hydrolytic cleavage of the silicon–oxygen bond of the SiO$_{2}$ model compound SiF$_{3}$-OSi(OSiH$_{3}$)$_{3}$ by H$_{3}$O⁺ in aqueous acid, explicit solvation by 3 further H2O, 1 mol dm⁻³ etchant, by an associative mechanism
functional: ωB97M-V/C-PCM//B3LYP-D4
remark: this method missed its lab check; probably too high, as the hydronium must stay beside the bond
relative Gibbs energy of the pre-reactive complex (25 °C, separated reactants as zero): 46.9 kJ mol⁻¹
first transition-state free energy referenced to the reactants at infinite separation (silicon–oxygen bond formation, 25 °C): 66.9 kJ mol⁻¹
ΔG(INT1, adduct) at 25 °C relative to separated reactants: 64.2 kJ mol⁻¹
G(INT2, adduct) − G(separated reactants) at 25 °C: 88.8 kJ mol⁻¹
ΔG(separated reactants → H-transfer TS3) at 25 °C: 79.8 kJ mol⁻¹
G$_{rel}$ of the 3rd intermediate (adduct, T = 25 °C, zero at isolated reactants): 74.4 kJ mol⁻¹

hexagonal lanthanum(III) oxide (P-3m1), H interstitial defect (H$_\text{i}$), ground-state configuration in each charge state
functional: r²SCAN
remark: not checked against measurements
relaxation volume in charge state -1 with the Fermi level at the valence band maximum: 2.7 Å^3
relaxation volume ΔV$_{rel}$ of the -1 charge state, Fermi energy at the conduction band edge: 2.4 Å^3
slope of defect formation energy vs. (001) biaxial tensile strain, charge state -1, Fermi level at VBM: -108 meV/%
strain coefficient of the formation energy for uniaxial stress along [100], tension positive, charge state q = -1, E$_{F}$ = VBM: -21 meV/%